DFT results

| compound | space group | case | theory | density of states within about 0.4 eV of the Fermi energy [states/eV per atom] |
|---|---|---|---|---|
| ordered PtSe1.4Te0.6 | P1, no. 1 | bromine-for-tellurium substitution (Br_Te) (site 3 of 3), 1 in 6 | HSE06+D3(BJ) | 0.237 |
| ScAg3Al2 | P6_3/mmc, no. 194 | - | HSE06 hybrid DFT | 0.353 |
| TiNb4TaC6 | P1 | - | optB88-vdW | 0.343 |
| enargite-type Cu3SbS4 | - | indium-for-antimony substitution (In_Sb), 1 in 4 | r2SCAN meta-GGA | 0.358 |